Computed values

DFT-PBEsol predicts that a $\mathrm{Va_{As}}^{0}$ center in half-Heusler IrZrAs (48-atom supercell, referenced to the pure elements) has a defect formation enthalpy ΔH$_{f}$ of 4.9 eV.
hybrid DFT (HSE06) predicts that a $\mathrm{Au_{La}}^{0}$ center (next to 2 Au and 4 Pt) in cubic AuPt$_{3}$La$_{4}$ in Pm$\bar{3}$m (32-atom supercell, referenced to the pure elements) (remark: doubtful: it includes the strain energy of another functional's geometry) has a defect formation enthalpy ΔH$_{f}$ of 2.1 eV.
vdW-DF2 predicts that a neutral Sb-on-I antisite in SbSI in C2/m (36-atom cell, from the pure elements) (remark: doubtful: it includes the strain energy of another functional's geometry) has a defect formation enthalpy ΔH$_{f}$ of 2.7 eV.
DFT-PBEsol predicts that a neutral V vacancy in V2W in Fd-3m (24-atom cell, W-rich) has a defect formation enthalpy ΔH$_{f}$ of 2.8 eV.
DFT-PBEsol gives a $\mathrm{Al_{Ga}}^{0}$ center (site 2 of 3) in triclinic AlGa$_{3}$InP$_{5}$ in P1 (40-atom supercell, referenced to the pure elements) a defect formation enthalpy ΔH$_{f}$ of -0.3 eV.
SevenNet-l3i5 (machine-learned potential) predicts that a neutral N interstitial in Sc4CN in P2/m (24-atom cell, from the pure elements) has a defect formation enthalpy ΔH$_{f}$ of -3.5 eV.
mBEEF gives a $\mathrm{Ag_{Pt}}^{0}$ center (4-fold site) in tetragonal Sn$_{4}$AgPt$_{3}$Sr$_{2}$ in P$\bar{4}$m2 (30-atom supercell, referenced to the pure elements) (remark: doubtful: it includes the strain energy of another functional's geometry) a defect formation enthalpy ΔH$_{f}$ of 0.8 eV.
DFT-PBEsol predicts that a $\mathrm{Va_{In}}^{0}$ center (next to 6 Pt) in trigonal In$_{2}$NiPt$_{3}$La$_{2}$ in P3m1 (32-atom supercell, referenced to the pure elements) has a defect formation enthalpy ΔH$_{f}$ of 2.1 eV.
DFT (LDA) predicts that a $\mathrm{Ga_{P}}^{0}$ center (next to 1 Ga and 3 In) in trigonal ordered In$_{0.5}$Ga$_{0.5}$P in P3m1 (36-atom supercell, referenced to the pure elements) (remark: doubtful: it includes the strain energy of another functional's geometry) has a defect formation enthalpy ΔH$_{f}$ of 1.9 eV.
rVV10 predicts that a $\mathrm{Va_{Cl}}^{0}$ center (site 2 of 3) in triclinic TiN$_{3}$Cl$_{3}$ in P$\bar{1}$ (28-atom supercell, referenced to the pure elements) has a defect formation enthalpy ΔH$_{f}$ of 2.3 eV.
DFT (r2SCAN) gives a neutral Li interstitial in GdSF in P4/nmm (24-atom cell, from the pure elements) a defect formation enthalpy ΔH$_{f}$ of 0.8 eV.
DFT-PBEsol predicts that a $\mathrm{Va_{Nb}}^{0}$ center (site 1 of 2) in orthorhombic Al$_{12}$WNb$_{2}$Ti in Cmm2 (48-atom supercell, referenced to the pure elements) has a defect formation enthalpy ΔH$_{f}$ of 2.5 eV.